{"compound": "free film of brookite (Pbca) TiO2", "system": "with water at a chemical potential of -1.0 eV from a free molecule's energy at 0 K, from bulk and surface energies alone", "method": "r2SCAN+rVV10", "remark": "this method missed its lab check; probably wrong, as the bulk phases come out in the wrong order", "thickness above which it is more stable than the rutile (P42/mnm) phase (at that phase's density) [nm]": 8.3}